Calculated properties

DFT (LDA) gives trigonal ordered In$_{0.5}$Al$_{0.5}$As (P3m1, trigonal) (-3% biaxial strain in the (11-20) plane) an energy difference ΔE with respect to the unstrained lattice of 18.15 meV/atom and a ⟨σ$_{∥}$⟩ (tension positive) of -3.755 GPa. DFT-r2SCAN gives InGaPSb (P2221) (+2% biaxial strain in the (001) plane) an energy difference ΔE with respect to the unstrained lattice of 5.574 meV/atom and a ⟨σ$_{∥}$⟩ (tension positive) of 1.635 GPa. MACE-MPA-0 (machine-learned potential) predicts that inverse Heusler Fe$_{2}$CoGe (+2% biaxial strain in the (110) plane, other dimensions held) has an energy difference ΔE with respect to the unstrained lattice of 13.21 meV/atom and a ⟨σ$_{∥}$⟩ (tension positive) of 8.435 GPa. DFT-PBEsol gives 2H-ScCuO2 (P63/mmc) (+3% shear strain between [11-20] and [1-100]) an energy difference ΔE with respect to the unstrained lattice of 2.578 meV/atom and a shear stress of 2.194 GPa. vdW-DF2 gives rhombohedral Ga$_{5}$Al$_{2}$P$_{3}$Sb$_{4}$ (R3m, rhombohedral) (+2% biaxial strain in the (0001) plane) an energy difference ΔE with respect to the unstrained lattice of 6.694 meV/atom and a ⟨σ$_{∥}$⟩ (tension positive) of 1.864 GPa. EAM (force field) gives cubic TaNi$_{7}$ (Fm-3m, cubic) (-1.5% uniaxial strain along [110]) an energy difference ΔE with respect to the unstrained lattice of 2.132 meV/atom and a uniaxial stress (tension positive) of -4.070 GPa. DFT-PBEsol gives KCNS (Pbcm) (+3% uniaxial strain along [100]) an energy difference ΔE with respect to the unstrained lattice of 1.015 meV/atom and a uniaxial stress (tension positive) of 0.586 GPa. DFT-r2SCAN predicts that rhombohedral InAl$_{3}$BAs$_{5}$ (R3m, rhombohedral) (+0.75% shear strain between [11-20] and [1-100]) (remark: doubtful: the k-mesh, or the interpolation on it, may be too coarse) has an energy difference ΔE with respect to the unstrained lattice of 0.104 meV/atom and a shear stress of 0.238 GPa. SevenNet-l3i5 (machine-learned potential) predicts that Co2Ni3Pd3 (P2/m) (+2% uniaxial strain along [010], other dimensions held) has an energy difference ΔE with respect to the unstrained lattice of 4.293 meV/atom and a uniaxial stress (tension positive) of 5.204 GPa. MACE-MPA-0 (machine-learned potential) predicts that monoclinic FePd$_{8}$Cu$_{2}$ (C2/m, monoclinic) (-2% biaxial strain in the (001) plane) has an energy difference ΔE with respect to the unstrained lattice of 9.155 meV/atom and a ⟨σ$_{∥}$⟩ (tension positive) of -5.114 GPa. r²SCAN-L predicts that hexagonal CaAuSb (P6$_{3}$mc, hexagonal) (+2.4% biaxial strain in the (10-10) plane, other dimensions held) has an energy difference ΔE with respect to the unstrained lattice of 8.352 meV/atom and a ⟨σ$_{∥}$⟩ (tension positive) of 2.345 GPa. PET-OMat-S (machine-learned potential) gives Eu2O2Se (P-3m1) (+4.5% uniaxial strain along [11-20], other dimensions held) an energy difference ΔE with respect to the unstrained lattice of 13.84 meV/atom and a uniaxial stress (tension positive) of 4.928 GPa.